Computed values

We ran HLE16 on a two-dimensional crystal of PbMnBr4 (space group P2/m, #10) (layer count 2) and found that its total magnetic moment per atom is 0.8 μB per atom.